crystal & symmetry & case & method & remark & result & measured \\
\hline
cadmium oxide & P6_3/mmc & (0001) surface, d_slab = 9.5 Å & OFR2 & - & computed smallest direct gap 0.356 eV & bulk CdO (rock salt, Fm-3m): smallest direct gap = 2.3 eV \\
Be1 Hg3 Te4 & I-42m & (100) surface, d_slab = 12.6 Å & TASK & doubtful: the cells may differ in a second way, such as a distortion that only some of them made, so their differences needn't come from the stated change & computed band gap 1.43 eV & - \\
MgTaPt2 & P4/mmm & (110) surface, 12.1 Å film & r²SCAN & - & work function 4.50 eV & - \\
Cd3 Pb4 S3 Se4 & Cm & - & GGA-PBEsol & doubtful: the gap is so narrow that the bands may be inverted & electron effective mass 0.25 electron masses & - \\